{"formula": "Sr-Ge co-doped wurtzite GaN with 4.17% Sr and 4.17% Ge on the cation sites", "case": "stress-free, one quasi-random Ga44Sr2Ge2N48 cell", "xc": "r²SCAN+rVV10", "mean net Bader charge of Ga [e]": 1.66, "mean net Bader charge of Sr [e]": 1.44, "mean net Bader charge of Ge [e]": 2.06, "mean net Bader charge of N [e]": -1.67}